DFT results

| compound | symmetry | case | functional | remark | result |
|---|---|---|---|---|---|
| MgCu₂Se₂ | - | (11-20) film, slab thickness of about 8 Å, surface indexed in the ordered cell | HSE12 | - | calculated smallest direct gap 2.074 eV |
| trigonal YCu₂As₂ | P-3m1 | (11-20) facet, 4.0-Å-thick slab | N12 | - | density of states within about 0.2 eV of the Fermi level 0.637 states/eV per atom |
| rhombohedral RhPd₄ | R-3m | - | PBEsol | - | elastic constant C33 354.1 GPa; elastic constant C44 65.52 GPa; Poisson's ratio (Hill average) 0.352; longitudinal speed of sound in a polycrystal 5.088 km/s; transverse speed of sound in a polycrystal 2.429 km/s; elastic Debye temperature 334.9 K |
| Cu3Mo2O9 | P-1 | Se substituting for Cu (site 1 of 3), 1 in 6 | r2SCAN | doubtful | calculated widest gap near the Fermi level 1.408 eV; calculated gap between filled and empty levels 0.038 eV |
| orthorhombic Ga₅NAs₄ | Imm2 | (100) facet, 5.8-Å-thick slab | HISS | doubtful: this k-mesh is coarse for a metal | ionization energy 5.8 eV |
| hexagonal SnSiCo₆Ge₄ | P6/mmm | - | PET-OMat-S (machine-learned potential) | - | volume 14 Å³ per atom |
| tetragonal YbNi₂Si₂ | I4/mmm | (100) facet, 7.8-Å-thick slab | optB86b-vdW | doubtful: it includes the strain energy of another functional's geometry | surface energy 1.7 J/m² |
| cubic In₃BN₄ | P-43m | neutral In vacancy (VIn), relative to the pure elements, supercell of 64 atoms | r2SCAN | - | formation energy 5.2 eV |
| monoclinic VSbO₅ | C2/c | Bi dopant on a Sb site (Bi_Sb), 1-in-4 replacement | r2SCAN | doubtful | substitution energy 2.6 eV |
| Al3AsSb2 | Pm | Mg substituting for Al (site 4 of 6), 1 in 12 | PBEsol | - | substitution energy 0.3 eV |
| W2B | I4/mcm | - | r2SCAN | - | density of states within about 0.2 eV of the Fermi level 0.535 states/eV per atom |
| tetragonal Zn₅S₂SeTe₂ | I-4m2 | neutral interstitial Se (Seᵢ), relative to the pure elements, supercell of 30 atoms | HSE06 | - | formation energy 1.6 eV |
| Mg4Rh2AuCu | R-3m | neutral Mg vacancy (8-fold site), 32-atom cell | PBEsol | - | density of states within about 0.4 eV of the Fermi level 0.374 states/eV per atom |
| Cd3SSeTe | Cc | (010) surface, 11.3 Å film | LDA | doubtful: it includes the strain energy of another functional's geometry | surface energy 0.4 J/m² |
| monoclinic LiH₃NI | P2₁ | - | PBE0 | - | calculated widest gap near the Fermi level 5.934 eV; calculated gap between filled and empty levels 5.934 eV |
| ZnAs2F12 | P-1 | sheet, 1 layer | SCAN+rVV10 | - | ionization energy 11.3 eV |
| Ca2Pt4ZnSn3 | C222 | - | r2SCAN | - | density of states within about 0.4 eV of the Fermi level 0.466 states/eV per atom |
| triclinic LiInF₃ | P-1 | - | HISS+SOC | - | electron effective mass 0.82 electron masses |
| tetragonal La₅Cu₂Bi | I4/mcm | Sn dopant on a Bi site (SnBi), 1-in-4 replacement | r2SCAN | - | substitution energy 0.4 eV |
| orthorhombic Sr₂ZnPAs | Cmc2₁ | (100) facet, 8.4-Å-thick slab | PBEsol | - | ionization energy 3.2 eV |
| monoclinic MgSn₄Te₅ | C2/m | neutral Te vacancy (VTe) (site 1 of 3), supercell of 30 atoms | r2SCAN | - | mean outward shift of the defect site's first shell of neighbours -0.187 Å; largest shift of a host atom 0.537 Å |
| Mn2Co5Ni | I4/mmm | Li substituting for Mn, 1 in 8 | r2SCAN | - | substitution energy 0.9 eV |
| orthorhombic MgMnHfSe₄ | Imma | Bi dopant on a Mn site (BiMn), 1-in-4 replacement | MGGAC | doubtful: the moment doesn't fit the electron count, so bands are partly filled on this k-mesh | net spin moment of the cell 5.346 μB; largest spin moment on one atom 4.491 μB |
| orthorhombic Nb₂V₃Tl | Amm2 | - | HISS+SOC | - | volume 16 Å³ per atom |
| Sr2PdNi3Sn4 | P-4m2 | neutral Sr vacancy, 30-atom cell | r2SCAN | - | mean outward shift of the defect site's first shell of neighbours -0.033 Å; largest shift of a host atom 0.174 Å |
| hexagonal Pt₃In₂ | P6₃/mmc | Ta dopant on an In site (TaIn) (site 2 of 3), 1-in-16 replacement | SG4 | - | density of states within about 0.4 eV of the Fermi level 0.286 states/eV per atom |
| monoclinic AsP₅ | Cm | sheet, 2-layer-thick film | r²SCAN+D3(BJ) | doubtful | ionization energy 5.1 eV |
| CrAlF6 | R-3 | (11-20) surface, 7.4 Å film | PBEsol | - | largest spin moment on one atom 2.493 μB |
| monoclinic In₃Al₂SbAs₄ | Cm | - | MACE-MPA-0+D3(BJ) (machine-learned potential) | - | bulk modulus 62 GPa |
| hexagonal YAuO₂ | P6₃/mmc | (10-10) facet, 15.3-Å-thick slab | PBEsol | - | surface energy 0.7 J/m² |
| monoclinic RuSbAs | P2₁/c | (001) facet, 11.4-Å-thick slab | HSE06 | - | calculated band gap 0.0 eV |
| monoclinic Ta₃NbSe₃S₃ | Pm | - | HSE06 | - | formation energy -1.0 eV per atom |